DFT results

* OsZrAs [P31m], neutral interstitial carbon, 27-atom cell: r²SCAN+SOC DOS near E$_F$ (about ±0.4 eV) 0.357 states/eV per atom
* InZr$_3$CN [P-3m1]: DFT (LDA) DOS near E$_F$ (about ±0.4 eV) 0.380 states/eV per atom
* Nb$_4$Ta$_2$As$_3$P$_3$ [Cm], substitutional vanadium impurity at the niobium site (site 1 of 4), 1 in 12: DFT-PBEsol DOS near E$_F$ (about ±0.4 eV) 0.260 states/eV per atom
* MoRh2 [Pnma], Fe substituting for Rh (site 1 of 2), 1 in 16: hybrid DFT (HSE06) DOS near E$_F$ (about ±0.4 eV) 0.415 states/eV per atom
* AgMn$_2$Hf$_3$ [P4/mmm], substitutional zinc impurity at the silver site, 1 in 4: DFT (r2SCAN) DOS near E$_F$ (about ±0.4 eV) 0.746 states/eV per atom
* Sr2Ag3ZnAl4 [C222]: N12 DOS near E$_F$ (about ±0.4 eV) 0.469 states/eV per atom
* Al$_3$Rb$_2$ [I4/mmm]: DFT-PBEsol DOS near E$_F$ (about ±0.4 eV) 0.178 states/eV per atom
* Au$_2$Pd$_9$Mn [P4/mmm], substitutional platinum impurity at the gold site, 1 in 8: r²SCAN+rVV10 DOS near E$_F$ (about ±0.4 eV) 0.994 states/eV per atom, near-E$_F$ spin polarization -14.43 %, net spin magnetic moment per cell 26.2 μB, largest local spin magnetic moment μ$_{spin}$ 4.264 μB
* YMnPt6 intermetallic [P4/mmm, no. 123]: DFT (r2SCAN) DOS near E$_F$ (about ±0.4 eV) 0.694 states/eV per atom, near-E$_F$ spin polarization 6.25 %, largest local spin magnetic moment μ$_{spin}$ 4.214 μB
* HfTi5Rh8In2 [P2/m]: hybrid DFT (HSE06) DOS near E$_F$ (about ±0.4 eV) 0.511 states/eV per atom
* AlAu$_2$La$_2$ [P4/mbm], neutral vacancy on the aluminum sublattice, 30-atom cell: hybrid DFT (HSE06) DOS near E$_F$ (about ±0.4 eV) 0.585 states/eV per atom
* PbZnPt$_3$Sb [Amm2]: optB88-vdW DOS near E$_F$ (about ±0.4 eV) 0.358 states/eV per atom
* In$_2$Rh$_4$LaCa [P-6m2]: DFT-PBEsol DOS near E$_F$ (about ±0.4 eV) 0.677 states/eV per atom
* HfCo$_2$Si$_2$ [I4/mmm], substitutional rhodium impurity at the silicon site, 1 in 10: SCAN DOS near E$_F$ (about ±0.4 eV) 0.510 states/eV per atom
* Zr$_5$Se$_2$S$_2$ [C2/m]: DFT (r2SCAN) DOS near E$_F$ (about ±0.4 eV) 0.590 states/eV per atom, energy relative to the composition-weighted average of Zr$_5$Se$_4$ and Zr$_5$S$_4$ in their I4/m forms -4.308 meV atom⁻¹
* MoVSi$_2$Ge$_2$ [Aem2]: AM05 DOS near E$_F$ (about ±0.4 eV) 0.339 states/eV per atom
* WYC$_2$ [Pnma]: hybrid DFT (HSE06) DOS near E$_F$ (about ±0.4 eV) 0.255 states/eV per atom
* Al$_2$Ag$_3$Ni$_3$ [Pmm2]: HSEsol DOS near E$_F$ (about ±0.4 eV) 0.352 states/eV per atom
* Al$_2$AgTi [I-4m2], neutral interstitial nitrogen, 36-atom cell: r²SCAN+D3(BJ)-ATM DOS near E$_F$ (about ±0.4 eV) 0.693 states/eV per atom
* ZnLi$_2$Si [P-3m1], substitutional aluminum impurity at the zinc site, 1 in 18: WC DOS near E$_F$ (about ±0.4 eV) 0.082 states/eV per atom
* In$_2$V$_3$TiC$_2$ [P3m1], neutral indium on the titanium site, 32-atom cell: DFT (r2SCAN) DOS near E$_F$ (about ±0.4 eV) 0.606 states/eV per atom
* Cu$_4$PdNb [F-43m]: rev-vdW-DF2 DOS near E$_F$ (about ±0.4 eV) 0.535 states/eV per atom
* InCo$_2$Sc [P4/mmm], neutral vacancy on the indium sublattice, 32-atom cell: r²SCAN+SOC DOS near E$_F$ (about ±0.4 eV) 0.704 states/eV per atom
* Ta$_3$ZrC$_4$ [Pmmm], neutral vacancy on the tantalum sublattice (site 1 of 2), 32-atom cell: N12 (remark: doubtful) DOS near E$_F$ (about ±0.4 eV) 0.265 states/eV per atom